Formula & Space group & Functional & Result \\
\hline
orthorhombic SrAuGa₄ & Cmcm & r2SCAN & total DOS at the Fermi energy calculated with SOC 0.24 per eV per atom \\
hexagonal Y₃HfSb₅ & P6₃/mcm & r²SCAN+rVV10 & total DOS at the Fermi energy calculated with SOC 0.36 per eV per atom \\
rhombohedral Hf₂GaC & R3m & r2SCAN & total DOS at the Fermi energy calculated with SOC 0.22 per eV per atom \\
monoclinic Hf₂PtCu & P2₁/m & r2SCAN & total DOS at the Fermi energy calculated with SOC 0.57 per eV per atom; atomisation energy per atom including spin-orbit effects 5.98 eV per atom \\
tetragonal HfTiCu & P4/nmm & r2SCAN & total DOS at the Fermi energy calculated with SOC 0.48 per eV per atom; atomisation energy per atom including spin-orbit effects 4.98 eV per atom \\
monoclinic Pd₃Pt₄Al₂ & C2/m & r2SCAN & total DOS at the Fermi energy calculated with SOC 0.57 per eV per atom \\
orthorhombic Ni₅SnAs₂ & Immm & r2SCAN & total DOS at the Fermi energy calculated with SOC 0.64 per eV per atom \\
Ta4InAlC2 & P-6m2 & r2SCAN & total DOS at the Fermi energy calculated with SOC 0.43 per eV per atom \\
orthorhombic Y₄BiAs₂ & Cmcm & r²SCAN+rVV10 & total DOS at the Fermi energy calculated with SOC 0.51 per eV per atom \\
rhombohedral Rb₂USb₃O₁₂ & R-3m & r2SCAN & total DOS at the Fermi energy calculated with SOC 0.44 per eV per atom \\
orthorhombic HfZr₂FeCu₂Al₃ & Amm2 & r2SCAN & total DOS at the Fermi energy calculated with SOC 0.74 per eV per atom; atomisation energy per atom including spin-orbit effects 4.89 eV per atom \\
ZrCoSn & F-43m & r2SCAN & total DOS at the Fermi energy calculated with SOC 1.02 per eV per atom \\
orthorhombic Pd₃Cu₂Au₃ & Immm & r2SCAN & total DOS at the Fermi energy calculated with SOC 0.28 per eV per atom \\
tetragonal YCoSb₂ & P4/nmm & r2SCAN & total DOS at the Fermi energy calculated with SOC 0.37 per eV per atom \\
tetragonal Ta₅CrFe₄ & P4/mmm & r2SCAN & total DOS at the Fermi energy calculated with SOC 0.59 per eV per atom; atomisation energy per atom including spin-orbit effects 5.99 eV per atom \\
rhombohedral ordered LaTe₀.₅Se₀.₁₂₅S₀.₃₇₅ & R-3m & r²SCAN+rVV10 & total DOS at the Fermi energy calculated with SOC 0.32 per eV per atom \\
Rb2Hg2SnI4 & I4/mmm & r²SCAN+rVV10 & total DOS at the Fermi energy calculated with SOC 0.07 per eV per atom \\
monoclinic Ba₂MgIn₂Sb₄ & C2/m & r²SCAN+rVV10 & total DOS at the Fermi energy calculated with SOC 0.22 per eV per atom \\
WFe4Al5 & P4/mmm & r2SCAN & total DOS at the Fermi energy calculated with SOC 0.36 per eV per atom; atomisation energy per atom including spin-orbit effects 4.57 eV per atom \\
orthorhombic Sr₅In₂Bi₆ & Pbam & r²SCAN+rVV10 & total DOS at the Fermi energy calculated with SOC 0.05 per eV per atom \\
tetragonal ScNi₂Sb₂ & P4/nmm & r2SCAN & total DOS at the Fermi energy calculated with SOC 0.48 per eV per atom \\
orthorhombic Am₄O₃Br₄ & Pmm2 & r²SCAN+rVV10 & total DOS at the Fermi energy calculated with SOC 0.92 per eV per atom \\
TaFeIrPt & Pmmm & r2SCAN & total DOS at the Fermi energy calculated with SOC 0.34 per eV per atom; atomisation energy per atom including spin-orbit effects 6.45 eV per atom \\
orthorhombic VWCr₃ & Cmcm & r2SCAN & total DOS at the Fermi energy calculated with SOC 0.39 per eV per atom; atomisation energy per atom including spin-orbit effects 4.47 eV per atom \\
rhombohedral La₃Pt₈Ge & R3m & r2SCAN & total DOS at the Fermi energy calculated with SOC 0.49 per eV per atom \\
trigonal CuPtSbO₆ & P-31c & r2SCAN & total DOS at the Fermi energy calculated with SOC 0.36 per eV per atom \\
orthorhombic Sr₄Au₃Zn & Pmm2 & r2SCAN & total DOS at the Fermi energy calculated with SOC 0.59 per eV per atom \\
tetragonal MnRhCuAu & I-4m2 & r2SCAN & total DOS at the Fermi energy calculated with SOC 0.57 per eV per atom \\
TaCr2B6 & P6/mmm & r2SCAN & total DOS at the Fermi energy calculated with SOC 0.23 per eV per atom; atomisation energy per atom including spin-orbit effects 6.21 eV per atom \\
tetragonal BaCuSb₂ & P4/nmm & r²SCAN+rVV10 & total DOS at the Fermi energy calculated with SOC 0.53 per eV per atom \\
monoclinic Ta₄Cr₂C₃As₃ & C2/c & r2SCAN & total DOS at the Fermi energy calculated with SOC 0.31 per eV per atom \\
HfPt5Zn2 & I4/mmm & r2SCAN & total DOS at the Fermi energy calculated with SOC 0.36 per eV per atom; atomisation energy per atom including spin-orbit effects 5.17 eV per atom \\